According to transition-state theory on HSE06-D3(BJ)//r2SCAN+rVV10, tricarbonyl(trimethylenemethane)ruthenium adsorbed on a full inhibitor layer of 1,2,4-triazole (bound by triazole + OH* → C2H2N3* + H2O; 3.4 per nm²) on a-SiO2 with a surface OH coverage of 4.1 per nm² (1.45 nm² cell) (remark: not checked against measurements; one patch of a glass that a learned potential made; the slab has a lower form; with estimated vibrations) has an Arrhenius activation energy Ea,des for desorption of the intact molecule, T = 250 °C of 0.50 eV, a log10 k_des (k_des in s⁻¹) for desorption of the intact molecule at 150 °C of 11.6 and a log10 k_des (k_des in s⁻¹) for desorption of the intact molecule at 250 °C of 12.7.